Calculated properties

crystal  functional  remark  result
2L-NaTaCl6  r2SCAN+rVV10  this method failed a lab check: normal stiffness  out-of-plane interlayer stiffness 31.4 GPa/nm
2L-PdPS  r2SCAN+rVV10  -  out-of-plane interlayer stiffness 81.6 GPa/nm; interlayer sliding stiffness 14.9 GPa/nm; interlayer distance between facing atomic planes 2.601 Å
2L-CrI3  r2SCAN+rVV10  this method failed a lab check: normal stiffness  out-of-plane interlayer stiffness 37.8 GPa/nm
bilayer LiOH  r2SCAN+rVV10  this method failed a lab check: normal stiffness  out-of-plane interlayer stiffness 62.7 GPa/nm
2L-TaMn2Te3  r2SCAN+rVV10  -  out-of-plane interlayer stiffness 53.6 GPa/nm; interlayer sliding stiffness 16.7 GPa/nm; interlayer distance between facing atomic planes 2.784 Å
2L-GaGeSe  r2SCAN+rVV10  -  out-of-plane interlayer stiffness 41.9 GPa/nm; interlayer sliding stiffness 12.3 GPa/nm; interlayer distance between facing atomic planes 3.263 Å
2L-Ca2N  r2SCAN+rVV10  this method failed a lab check: normal stiffness  out-of-plane interlayer stiffness 114.7 GPa/nm
bilayer graphene  r2SCAN+rVV10  -  out-of-plane interlayer stiffness 107.4 GPa/nm; interlayer sliding stiffness 12.6 GPa/nm; interlayer distance between facing atomic planes 3.382 Å
2L-ZrTe3  r2SCAN+rVV10  -  out-of-plane interlayer stiffness 53.7 GPa/nm; interlayer sliding stiffness 13.7 GPa/nm; interlayer distance between facing atomic planes 3.311 Å
bilayer YI3  r2SCAN+rVV10  this method failed a lab check: normal stiffness  out-of-plane interlayer stiffness 31.8 GPa/nm
2L-ZrTe2  r2SCAN+rVV10  -  out-of-plane interlayer stiffness 57.5 GPa/nm; interlayer sliding stiffness 21.6 GPa/nm; interlayer distance between facing atomic planes 3.214 Å
2L-AlSe  r2SCAN+rVV10  -  out-of-plane interlayer stiffness 39.6 GPa/nm; interlayer sliding stiffness 10.2 GPa/nm; interlayer distance between facing atomic planes 3.367 Å
2L-ZrGeTe  r2SCAN+rVV10  -  out-of-plane interlayer stiffness 40.7 GPa/nm; interlayer sliding stiffness 45.3 GPa/nm; interlayer distance between facing atomic planes 2.869 Å
2L-RhNiTe4  r2SCAN+rVV10  -  out-of-plane interlayer stiffness 93.5 GPa/nm; interlayer sliding stiffness 21.2 GPa/nm; interlayer distance between facing atomic planes 2.639 Å
bilayer HfNI  r2SCAN+rVV10  this method failed a lab check: normal stiffness  out-of-plane interlayer stiffness 51.2 GPa/nm
2L-BaSnF4  r2SCAN+rVV10  this method failed a lab check: normal stiffness  out-of-plane interlayer stiffness 37.8 GPa/nm
bilayer CdI2O6  r2SCAN+rVV10  this method failed a lab check: normal stiffness  out-of-plane interlayer stiffness 106.5 GPa/nm
2L-VAgP2S6  r2SCAN+rVV10  -  out-of-plane interlayer stiffness 48.9 GPa/nm; interlayer sliding stiffness 11.6 GPa/nm; interlayer distance between facing atomic planes 2.823 Å
2L-NbRhTe4  r2SCAN+rVV10  -  out-of-plane interlayer stiffness 55.7 GPa/nm; interlayer sliding stiffness 20.2 GPa/nm; interlayer distance between facing atomic planes 2.711 Å
2L-NiSe2  r2SCAN+rVV10  -  out-of-plane interlayer stiffness 113.3 GPa/nm; interlayer sliding stiffness 26.9 GPa/nm; interlayer distance between facing atomic planes 2.550 Å
2L-MgCl2  r2SCAN+rVV10  this method failed a lab check: normal stiffness  out-of-plane interlayer stiffness 41.9 GPa/nm
2L-GeBi2Te4  r2SCAN+rVV10  -  out-of-plane interlayer stiffness 31.3 GPa/nm; interlayer sliding stiffness 13.9 GPa/nm; interlayer distance between facing atomic planes 3.012 Å
bilayer AcTe2Se  r2SCAN+rVV10  -  out-of-plane interlayer stiffness 50.3 GPa/nm; interlayer sliding stiffness 12.8 GPa/nm; interlayer distance between facing atomic planes 3.771 Å
2L-CdSeO3(H2O)  r2SCAN+rVV10  this method failed a lab check: normal stiffness  out-of-plane interlayer stiffness 46.8 GPa/nm
2L-VPS4  r2SCAN+rVV10  -  out-of-plane interlayer stiffness 45.0 GPa/nm; interlayer sliding stiffness 17.2 GPa/nm; interlayer distance between facing atomic planes 2.457 Å
bilayer ThTe2I2  r2SCAN+rVV10  -  out-of-plane interlayer stiffness 32.4 GPa/nm; interlayer sliding stiffness 9.8 GPa/nm; interlayer distance between facing atomic planes 2.316 Å
2L-SnSeS  r2SCAN+rVV10  -  out-of-plane interlayer stiffness 43.5 GPa/nm; interlayer sliding stiffness 15.7 GPa/nm; interlayer distance between facing atomic planes 3.073 Å
bilayer ZrSeS  r2SCAN+rVV10  -  out-of-plane interlayer stiffness 59.2 GPa/nm; interlayer sliding stiffness 16.3 GPa/nm; interlayer distance between facing atomic planes 3.041 Å
2L-CaMgP2Se6  r2SCAN+rVV10  -  out-of-plane interlayer stiffness 40.3 GPa/nm; interlayer sliding stiffness 12.3 GPa/nm; interlayer distance between facing atomic planes 3.295 Å
2L-Ta2AgS4  r2SCAN+rVV10  -  out-of-plane interlayer stiffness 76.9 GPa/nm; interlayer sliding stiffness 11.8 GPa/nm; interlayer distance between facing atomic planes 3.035 Å
2L-As2PO5(OH)  r2SCAN+rVV10  this method failed a lab check: normal stiffness  out-of-plane interlayer stiffness 44.9 GPa/nm
2L-Nb3GeTe6  r2SCAN+rVV10  -  out-of-plane interlayer stiffness 61.7 GPa/nm; interlayer sliding stiffness 16.9 GPa/nm; interlayer distance between facing atomic planes 3.307 Å